First-principles data

Si(111), with one H on each top Si atom, then modified (added H: 6.9 per nm²), recoil ejection of H from the surface, kick along the outward normal to the H atom, which has 1 H-Si bond to the surface and is outermost, 1.15 nm² cell at 0 K, one trajectory after a recoil of 4.243 eV; r2SCAN molecular dynamics; height gained by the hydrogen atom after 1.94 fs 0.54 Å; height gained by the hydrogen atom after 4.16 fs 1.06 Å; height gained by the hydrogen atom after 7.02 fs 1.55 Å; height gained by the hydrogen atom after 11.61 fs 2.04 Å; height gained by the hydrogen atom after 20.76 fs 2.52 Å
Ge(110), with one H on each top Ge atom, recoil ejection of H from the surface, kick along the outward normal to the H atom, which has 1 H-Ge bond to the surface and is outermost, 1.36 nm² cell at 0 K, one trajectory after a recoil of 3.397 eV; r2SCAN molecular dynamics; height gained by the hydrogen atom after 2.21 fs 0.53 Å; height gained by the hydrogen atom after 4.99 fs 1.05 Å; height gained by the hydrogen atom after 8.91 fs 1.55 Å; height gained by the hydrogen atom after 14.12 fs 2.01 Å